formula & space group & theory & result \\
\hline
MoRhPt₂Al₄ & P4mm & DFT (PBEsol) & mean density of states in a window of roughly ±0.2 eV centred on E_F 0.586 states/eV per atom \\
TiNbGe & I4/mmm & r2SCAN meta-GGA & mean density of states in a window of roughly ±0.2 eV centred on E_F 0.523 states/eV per atom \\
TiRh₂ & Cmmm & BEEF-vdW & mean density of states in a window of roughly ±0.2 eV centred on E_F 0.731 states/eV per atom \\
SrCa₃Rh & Pm3̄m & r2SCAN+rVV10 & mean density of states in a window of roughly ±0.2 eV centred on E_F 0.813 states/eV per atom \\
half-Heusler MgPdSb & F-43m & HSE06 hybrid DFT & mean density of states in a window of roughly ±0.2 eV centred on E_F 0.352 states/eV per atom; average v_F 9.528 10⁵ m/s \\
Au₆SnSb & Fm3̄m & mBEEF & mean density of states in a window of roughly ±0.2 eV centred on E_F 0.327 states/eV per atom \\
BaSrAuGa & R3m & HSE06 hybrid DFT & mean density of states in a window of roughly ±0.2 eV centred on E_F 0.637 states/eV per atom; average v_F 3.211 10⁵ m/s \\
YNiAs & P6̄m2 & DFT (PBEsol) & mean density of states in a window of roughly ±0.2 eV centred on E_F 0.503 states/eV per atom; average v_F 4.183 10⁵ m/s; unscreened plasma energy averaged over polarisation directions 3.913 eV; Drude plasma frequency for light polarized in the basal plane 3.935 eV; Drude plasma energy ħω_p along the c axis 3.870 eV; bulk resistivity × MFP, directional mean 15.85 10⁻¹⁶ Ω m² \\